First-principles data

one H2S molecule on an unsupported monolayer of h-BN perforated by an 16-atom pore with the four-ring pyrene geometry and 10 singly H-capped rim atoms (the relaxed defect's two sides differ, and one is called the upper, in its physisorption well on the upper side) was studied in r2SCAN+rVV10, where its height of its centre of mass above the sheet's mid-plane equals 0.22 Å, its centre-of-mass distance from the centre of the defect measured parallel to the sheet equals 0.80 angstrom, its acute angle between the line from the molecule's S to the mean of its H and the sheet's normal equals 57 degrees, its net charge of the molecule from Bader analysis equals 0.03 e, its d_min(H···H), molecule to sheet equals 2.70 angstrom and its minimum molecule–sheet distance d(S_mol–H_sheet) equals 2.86 angstrom. Within r2SCAN+rVV10, one H2 molecule on a free-standing 1H-MoTe2 sheet one formula unit thick with one Te vacancy in the upper face (dissociated and chemisorbed) (remark: one such state, which may not be the lowest) is found to have a height of its centre of mass above the sheet's mid-plane of 1.00 Å, a centre-of-mass distance from the centre of the defect measured parallel to the sheet of 0.28 angstrom, a Bader charge of the molecule's atoms together of -0.70 e, a minimum molecule–sheet distance d(H_mol–Mo_sheet) of 1.79 angstrom, a H-H distance between the molecule's formerly bonded atoms of 1.864 Å and a maximum atomic displacement in the sheet of 0.23 angstrom.